Simulation summary

transition-state theory on HSE06-D3(BJ)//r2SCAN+rVV10 predicts that the reaction [CH2O3S]H* + RuO4 → [CH2O3S]ORuO2(OH)* at a full inhibitor layer of methanesulfonic acid (bound by MeSO3H + NH2* → CH3SO3* + NH3; 3.4 per nm²), less one molecule per cell, on a-Si3N4 slab terminated by NH2 (4.3 nm⁻²) and NH (4.3 nm⁻²) (1.16 nm² cell, gas at 10 Pa) (remark: not checked against measurements; an unconfirmed saddle; its edge-sharing tetrahedra may be unusually reactive; one patch of a glass that a learned potential made; the slab has a lower form; with estimated vibrations) has a log10 of the net rate per site in s⁻¹ at 150 °C, for this reaction in the absence of competing ones of -6.4, a log10 of the net rate per site in s⁻¹ at 250 °C, for this reaction in the absence of competing ones of -5.1 and a log10 of the net rate per site in s⁻¹ at 350 °C, for this reaction in the absence of competing ones of -4.3.
HSE06 + transition-state theory with a kT/h prefactor gives an oxygen vacancy close to the interface between amorphous Al2O3 and (-201) β-Ga2O3 (1.1 Å into the amorphous Al2O3 from interface 1, total charge +2, reaction: H in the O vacancy + H on a nearby anion → the vacancy + H2) (remark: one path at one site in one model; the products have a lower arrangement; not checked against measurements) a log10 of the reverse-reaction rate per second with zero-point vibrational energy correction, 125 °C of 10.0 and a log10 of the reverse-reaction rate per second with zero-point vibrational energy correction, 400 °C of 11.4.
r2SCAN+rVV10 gives BuSH adsorbed on bare anatase TiO2(101) (coverage 0.86 per nm², intact) a deformation energy of the substrate of 0.16 eV, an E_def(adsorbate) of 0.08 eV, an adsorbate-surface interaction energy E_int at the adsorbed geometry of -1.41 eV and a ΔEc,nl on adsorption (nonlocal dispersion term) of -0.42 eV.
PBEsol ΔSCF on r2SCAN+rVV10 geometries gives an F atom (in C5H2F6O2; bonded to C; one of 6 alike) of reacted hexafluoroacetylacetone (enol) (turned into C6H5F6O2 (with CH3 from the slab, on Si)) on (101) surface of α-cristobalite SiO2 bearing 2.4 trimethylsiloxy and 2.4 OH groups per square nanometer (coverage 0.61 per nm²) (remark: not checked against measurements; one of several forms of this termination; other products may be lower) a F 1s binding energy shift relative to F bonded to C in gas-phase hexafluoroacetylacetone (1.34 Å from its heavy neighbor) of -1.43 eV.
transition-state theory on optB88-vdW//r2SCAN+rVV10 predicts that the reaction C4H9S* + H* → BuSH at a full inhibitor layer of butanethiol (bound by BuSH + OH* → C4H9S* + H2O; 5.2 per nm²) on amorphous InGaZnO4 with 6.9 OH per nm² (1.16 nm² cell) (remark: r2SCAN+rVV10 missed its lab check on layers' densities and losses; one patch of a glass that a learned potential made; the loss may only thin the layer; the slab has a lower form) has a log10 of the net rate per site in s⁻¹ at 150 °C, for this reaction in the absence of competing ones of -4.2, a log10 of the net rate per site in s⁻¹ at 250 °C, for this reaction in the absence of competing ones of 0.1, a log10 of the net rate per site in s⁻¹ at 350 °C, for this reaction in the absence of competing ones of 2.9 and a log10 of the net rate per site in s⁻¹ at 450 °C, for this reaction in the absence of competing ones of 4.9.
HSE06 (partly with r2SCAN force constants) + T-matrix and Boltzmann transport predicts that a substitutional C impurity at the Al site in w-AlN (charge -1, C relaxed off the site, no free-carrier scattering, 1e20 defects/cm³, averaged over directions) (remark: the same calculation in r2SCAN missed its lab check on dopants that give free carriers; the defect's scattering is probably a little low) has a suppression of the phonon thermal conductivity at 300 K of 48 % and a 300 K thermal resistivity rise due to defects of 2.7 m K/kW.
r2SCAN-D4//ωB97X-D3(BJ) gives dissociative electron attachment to gas-phase CHF2CHF yielding F⁻ and CHF2CH (parent molecule: 1,2,2-trifluoroethyl radical) (remark: not checked against measurements) a thermochemical onset at 0 K of 1.83 eV.
HSE06-D3//r2SCAN+rVV10 predicts that InEt3 adsorbed on bare β-Ga2O3(010) (coverage 0.73 per nm², reacted: split into InC4H10 (on O) and C2H5 (on Ga), 1 In-C bond opened) (remark: not checked against measurements; the surface is metastable, as it has a lower form; other products may be lower) has a ΔE_ads, reactive, from the gas phase (exothermic < 0) of -3.90 eV.
PBEsol on r2SCAN geometries gives substitutional Zr on the Al sublattice at an anti-phase boundary on (110) in AlAs (F-43m, cubic) (after sliding sideways from the ideal structure, charge +1) (remark: not checked against measurements) an E_seg at the site nearest the fault plane, negative for binding of 0.154 eV and a minimum segregation energy among sites near the fault, negative if attractive of -0.123 eV.
CCSD(T)//ωB97X-D3(BJ) predicts that the gas-phase ion-pair formation e⁻ + GaMeBr → GaMe⁺ + Br⁻ + e⁻ (remark: not checked against measurements) has a thermochemical onset at 0 K of 6.91 eV.
PBEsol + non-self-consistent spin-orbit coupling on rescaled r2SCAN geometries predicts that a freestanding 1.82 nm thick membrane with (111) surface orientation, made of IrAl (Pm-3m, cubic) (21 atomic layers, both faces Al-terminated, 300 K, current along [10-1]) (remark: not checked against measurements) has a width-normalised ballistic conductance for a chemical potential shift of -0.2 eV of 10.1 G₀/nm, a width-normalised ballistic conductance for a chemical potential shift of -0.1 eV of 9.23 G₀/nm, a width-normalised ballistic conductance for a chemical potential shift of +0.1 eV of 7.72 G₀/nm and a width-normalised ballistic conductance for a chemical potential shift of +0.2 eV of 6.46 G₀/nm.
r2SCAN ΔSCF on r2SCAN+rVV10 geometries predicts that a surface In atom (bonded to 5 O, and to N of the adsorbate; 1.2 Å below the adsorbate-free surface's top heavy atom) beside the adsorbed product of the step OH* + aniline → NHPh* + H2O on In2O3(111) (bixbyite, hydroxylated, bridging OH: 3.4 nm⁻²) (coverage 0.56 per nm²) (remark: its calibration, in a metal, may not carry over; the product may have lower forms) has an In 3d5/2 core ionization energy (relative to the vacuum level of the surface with no adsorbate, calibrated using one experimental peak) of 448.37 eV.
DD-PBE0 on HSE06 geometries gives a complex of a substitutional B impurity at the C site and a F interstitial in 4H-SiC (4H polytype, charge +1, spin 1/2, on the quasi-cubic site of C, about Cs symmetry, nucleus: Si with 3 C at 1.87 to 1.90 Å and 1 B at 1.92 Å, 1.92 Å from the atom with the most spin, mean of 2 alike) a spin-up minus spin-down electron count in the atom's Voronoi cell of 0.018 electrons.
ωB97X-D3(BJ) predicts that gas-phase ligand exchange between Al(CH3)2Cl and Si2H6 to form AlH(CH3)2 and SiH3SiH2Cl has a ΔS_rxn at 298 K and 1 bar of 15.5 J/(mol K) and a zero-point vibrational energy contribution to the heat of reaction of -2.6 kJ/mol.
r2SCAN-D4//ωB97X-D3(BJ) predicts that dissociative electron attachment to gas-phase CClBr3 yielding CClBr2⁻ + Br (remark: not checked against measurements) has a thermochemical onset at 0 K of -0.06 eV.
r2SCAN+rVV10 gives the band of the bend of OH bonded to two Hf (the highest in wavenumber of 3 such; one mode per cell) at the reacting site before the step O-HfCl3* + H2O → O-HfCl2(OH)* + HCl (earlier: HfCl4 binds at O-H and loses Cl as HCl) on hydroxylated m-HfO2(-111) with 2.3 terminal and 2.3 bridging OH groups per nm² (1.3 nm² cell) (remark: not checked against measurements) an IR intensity per cell from the dynamic dipole normal to the surface of 73 km/mol.